Q: What does DFT-r2SCAN give for orthorhombic Pd2NiSr2 (space group Immm)?
A: The plasma energy ħω_p is 2.96 eV, the square root of the mean-square Fermi velocity is 4.14 ×10⁵ m/s, the λ × ρ0 is 25.6 ×10⁻¹⁶ Ω m², the minimum plasma frequency is 2.37 eV, the Drude plasma energy (maximum over directions) is 3.29 eV and the ρ0λ along the best axis is 19.9 ×10⁻¹⁶ Ω m².

Task: estimate the DFT-r2SCAN result for Y3Mg3PdCuAl (space group P-6).
Answer: plasma energy ħω_p 3.57 eV, square root of the mean-square Fermi velocity 3.57 ×10⁵ m/s, λ × ρ0 15.8 ×10⁻¹⁶ Ω m², minimum plasma frequency 2.72 eV, Drude plasma energy (maximum over directions) 4.83 eV and ρ0λ along the best axis 9.07 ×10⁻¹⁶ Ω m²

Q: What does DFT-r2SCAN give for Zr4InC2 (space group R-3m)?
A: The plasma energy ħω_p is 3.59 eV, the square root of the mean-square Fermi velocity is 5.47 ×10⁵ m/s, the λ × ρ0 is 21.3 ×10⁻¹⁶ Ω m², the minimum plasma frequency is 1.89 eV, the Drude plasma energy (maximum over directions) is 4.19 eV and the ρ0λ along the best axis is 15.8 ×10⁻¹⁶ Ω m².

Task: estimate the DFT-r2SCAN result for triclinic CuRh2Ni7 (space group P-1).
Answer: plasma energy ħω_p 4.48 eV, square root of the mean-square Fermi velocity 3.18 ×10⁵ m/s, λ × ρ0 10.5 ×10⁻¹⁶ Ω m², minimum plasma frequency 3.85 eV, Drude plasma energy (maximum over directions) 5.18 eV and ρ0λ along the best axis 8.60 ×10⁻¹⁶ Ω m²

Q: What does DFT-r2SCAN give for cubic InAgPdNi (space group F-43m)?
A: The plasma energy ħω_p is 6.56 eV, the square root of the mean-square Fermi velocity is 7.28 ×10⁵ m/s and the λ × ρ0 is 8.55 ×10⁻¹⁶ Ω m².

Task: estimate the DFT-r2SCAN result for orthorhombic Ni5Fe4 (space group Immm).
Answer: plasma energy ħω_p 6.01 eV, square root of the mean-square Fermi velocity 4.81 ×10⁵ m/s, λ × ρ0 9.70 ×10⁻¹⁶ Ω m², minimum plasma frequency 5.96 eV, Drude plasma energy (maximum over directions) 6.08 eV and ρ0λ along the best axis 8.11 ×10⁻¹⁶ Ω m²

Task: estimate the DFT-r2SCAN result for CoPd4Au (space group Pmmm).
Answer: plasma energy ħω_p 5.43 eV, square root of the mean-square Fermi velocity 5.06 ×10⁵ m/s, λ × ρ0 10.6 ×10⁻¹⁶ Ω m², minimum plasma frequency 4.70 eV, Drude plasma energy (maximum over directions) 6.08 eV and ρ0λ along the best axis 7.61 ×10⁻¹⁶ Ω m²

Q: What does DFT-r2SCAN give for tetragonal Ga3AgLa4 (space group P4/mmm)?
A: The plasma energy ħω_p is 2.68 eV, the square root of the mean-square Fermi velocity is 3.31 ×10⁵ m/s, the λ × ρ0 is 27.2 ×10⁻¹⁶ Ω m², the minimum plasma frequency is 2.51 eV, the Drude plasma energy (maximum over directions) is 2.98 eV and the ρ0λ along the best axis is 23.7 ×10⁻¹⁶ Ω m².